Relaxed structures from a DFT study of the reaction In(CH3)2* → InCH3* + CH3* (decomposition of an adsorbed fragment; the group's CH3 moves to a surface Ga atom that is three or more bonds from its site, and its In atom bonds to a surface Ga atom that is three or more bonds from its site) at two bonded surface atoms (Ga-CH3 and P-In(CH3)2) on otherwise clean GaP(110)

They can include metastable forms and reference structures, such as a clean host or a free molecule. Learned potentials proposed many of the starting structures, and made any amorphous part.

A slab (C3Ga30H21InP30), relaxed in r2SCAN+rVV10 with the first 24 atoms held:
85
Lattice="11.5332 0 0 0 10.8736 0 0 0 27.5" pbc="T T F"
H 1.922 3.625 6
H 5.767 3.625 6
H 9.611 3.625 6
H 1.922 9.062 6
H 5.767 9.062 6
H 9.611 9.062 6
H 0 0.534 6.114
H 3.844 0.534 6.114
H 7.689 0.534 6.114
H 0 5.97 6.114
H 3.844 5.97 6.114
H 7.689 5.97 6.114
P 0 1.359 7.282
P 3.844 1.359 7.282
P 7.689 1.359 7.282
Ga 1.922 2.718 7.282
Ga 5.767 2.718 7.282
Ga 9.611 2.718 7.282
P 0 6.796 7.282
P 3.844 6.796 7.282
P 7.689 6.796 7.282
Ga 1.922 8.155 7.282
Ga 5.767 8.155 7.282
Ga 9.611 8.155 7.282
P 1.923 4.019 9.215
P 5.768 4.006 9.228
P 9.609 4.014 9.215
Ga 3.853 5.371 9.178
Ga 7.683 5.37 9.174
Ga 11.53 5.371 9.172
P 1.921 9.448 9.216
P 5.768 9.448 9.217
P 9.61 9.45 9.216
Ga 3.846 10.806 9.164
Ga 7.687 10.815 9.18
Ga 11.532 10.811 9.178
P 3.849 1.305 11.083
P 7.686 1.287 11.118
P 11.531 1.288 11.119
Ga 1.918 2.657 11.114
Ga 9.604 2.653 11.116
P 3.847 6.704 11.133
P 7.691 6.701 11.124
P 11.529 6.701 11.121
Ga 1.919 8.062 11.101
Ga 5.774 8.07 11.107
Ga 9.609 8.076 11.109
Ga 5.778 2.671 11.162
P 1.917 9.466 13.008
P 5.786 9.471 13.017
P 9.597 9.47 13.018
Ga 3.857 10.809 12.991
P 1.935 4.025 13.058
P 5.767 3.966 13.116
P 9.601 4.015 13.052
Ga 3.889 5.376 13.125
Ga 7.657 5.363 13.107
Ga 11.524 5.368 13.104
Ga 11.522 10.817 13.085
Ga 7.687 10.872 13.117
Ga 1.897 7.73 14.539
Ga 9.61 7.729 14.534
Ga 1.832 2.265 14.558
Ga 9.573 2.262 14.574
Ga 5.791 7.741 14.558
P 3.873 1.239 14.964
Ga 5.885 2.633 15.097
P 7.7 6.591 15.147
P 11.525 6.581 15.143
P 7.692 1.119 15.163
P 11.494 1.114 15.163
P 3.84 6.638 15.162
H 1.023 9.569 16.52
H 6.501 9.605 16.507
In 3.761 10.056 16.493
C 5.706 3.632 16.782
H 4.787 4.219 16.8
H 6.551 4.31 16.913
C 1.834 9.407 17.229
C 5.7 9.441 17.228
H 1.87 8.366 17.549
H 5.695 2.92 17.61
H 5.681 8.403 17.562
H 1.623 10.038 18.097
H 5.919 10.084 18.085

A slab (C3Ga30H21InP30), relaxed in r2SCAN+rVV10 with the first 24 atoms held:
85
Lattice="11.5332 0 0 0 10.8736 0 0 0 27.5" pbc="T T F"
H 1.922 3.625 6
H 5.767 3.625 6
H 9.611 3.625 6
H 1.922 9.062 6
H 5.767 9.062 6
H 9.611 9.062 6
H 0 0.534 6.114
H 3.844 0.534 6.114
H 7.689 0.534 6.114
H 0 5.97 6.114
H 3.844 5.97 6.114
H 7.689 5.97 6.114
P 0 1.359 7.282
P 3.844 1.359 7.282
P 7.689 1.359 7.282
Ga 1.922 2.718 7.282
Ga 5.767 2.718 7.282
Ga 9.611 2.718 7.282
P 0 6.796 7.282
P 3.844 6.796 7.282
P 7.689 6.796 7.282
Ga 1.922 8.155 7.282
Ga 5.767 8.155 7.282
Ga 9.611 8.155 7.282
P 1.926 4.012 9.207
P 5.772 3.997 9.237
P 9.602 4.018 9.217
Ga 0.002 5.365 9.168
Ga 3.856 5.364 9.165
Ga 7.677 5.377 9.18
P 9.604 9.446 9.222
P 1.924 9.459 9.207
P 5.771 9.451 9.218
Ga 3.855 10.815 9.181
Ga 7.686 10.817 9.185
Ga 11.524 10.801 9.163
P 3.862 1.274 11.121
P 7.681 1.257 11.149
P 11.522 1.299 11.081
Ga 1.943 2.626 11.089
Ga 9.584 2.642 11.109
P -0.001 6.717 11.11
P 3.854 6.726 11.099
P 7.681 6.718 11.135
Ga 1.925 8.083 11.091
Ga 5.769 8.101 11.127
Ga 9.608 8.08 11.124
Ga 5.771 2.655 11.176
P 1.94 3.963 12.987
P 9.596 4.03 13.036
Ga 0.045 5.328 13.035
Ga 3.862 5.315 13.002
P 1.948 9.529 12.983
Ga 0.01 10.839 13.017
P 5.758 3.935 13.136
Ga 7.627 5.345 13.086
P 5.739 9.466 13.074
P 9.624 9.455 13.071
Ga 3.856 0.067 13.177
Ga 7.677 10.833 13.169
Ga 1.907 7.795 14.45
Ga 9.447 2.319 14.589
Ga 5.812 7.711 14.584
Ga 9.595 7.679 14.563
P 0.052 1.418 14.913
Ga 2.111 2.711 14.99
P 3.781 6.603 15.042
Ga 5.739 2.563 15.15
P 0.067 6.567 15.098
P 7.651 1.107 15.212
P 3.833 1.159 15.204
P 7.699 6.528 15.182
C 11.514 0.259 16.349
H 0.863 10.49 16.335
H 10.608 10.526 16.3
In 2.116 4.859 16.553
H 5.15 4.582 16.674
C 5.787 3.7 16.773
H 6.799 4.05 16.98
H 11.509 0.821 17.283
H 5.441 3.102 17.62
H 2.011 7 18.238
C 2.109 5.933 18.432
H 3.052 5.745 18.945
H 1.281 5.598 19.056

A slab (C3Ga30H21InP30), relaxed in r2SCAN+rVV10 with the first 24 atoms held:
85
Lattice="11.5332 0 0 0 10.8736 0 0 0 27.5" pbc="T T F"
H 1.922 3.625 6
H 5.767 3.625 6
H 9.611 3.625 6
H 1.922 9.062 6
H 5.767 9.062 6
H 9.611 9.062 6
H 0 0.534 6.114
H 3.844 0.534 6.114
H 7.689 0.534 6.114
H 0 5.97 6.114
H 3.844 5.97 6.114
H 7.689 5.97 6.114
P 0 1.359 7.282
P 3.844 1.359 7.282
P 7.689 1.359 7.282
Ga 1.922 2.718 7.282
Ga 5.767 2.718 7.282
Ga 9.611 2.718 7.282
P 0 6.796 7.282
P 3.844 6.796 7.282
P 7.689 6.796 7.282
Ga 1.922 8.155 7.282
Ga 5.767 8.155 7.282
Ga 9.611 8.155 7.282
P 1.927 4.012 9.207
P 5.772 3.997 9.238
P 9.602 4.017 9.217
Ga 0.002 5.364 9.168
Ga 3.856 5.364 9.166
Ga 7.677 5.377 9.18
P 9.604 9.447 9.222
P 1.924 9.459 9.207
P 5.771 9.451 9.218
Ga 3.855 10.815 9.181
Ga 7.686 10.818 9.185
Ga 11.524 10.802 9.163
P 3.862 1.273 11.121
P 7.681 1.257 11.149
P 11.523 1.298 11.083
Ga 1.943 2.626 11.088
Ga 9.584 2.642 11.11
P 3.855 6.726 11.1
P 7.681 6.719 11.135
P 11.532 6.718 11.108
Ga 1.926 8.082 11.091
Ga 5.769 8.103 11.128
Ga 9.608 8.08 11.124
Ga 5.771 2.655 11.177
P 1.94 3.965 12.983
P 9.595 4.03 13.036
Ga 0.044 5.327 13.031
Ga 3.862 5.317 13.004
P 1.95 9.526 12.984
Ga 0.012 10.835 13.019
P 5.757 3.937 13.137
Ga 7.627 5.346 13.086
P 5.737 9.468 13.075
P 9.625 9.454 13.072
Ga 3.854 0.068 13.179
Ga 7.677 10.834 13.17
Ga 1.91 7.79 14.453
Ga 9.446 2.317 14.589
Ga 5.809 7.712 14.585
Ga 9.592 7.678 14.562
P 0.054 1.419 14.91
Ga 2.106 2.717 14.985
P 3.782 6.597 15.05
Ga 5.738 2.564 15.149
P 0.066 6.565 15.093
P 7.65 1.106 15.212
P 3.828 1.164 15.203
P 7.697 6.529 15.182
H 10.688 10.467 16.281
C 0.001 0.279 16.362
H 0.937 10.592 16.4
In 2.078 4.861 16.552
C 5.8 3.677 16.787
H 5.057 4.48 16.768
H 6.779 4.139 16.922
H 11.434 0.854 17.283
H 5.595 3.027 17.641
H 2.015 6.993 18.256
C 2.046 5.92 18.439
H 1.17 5.624 19.016
H 2.949 5.674 18.998
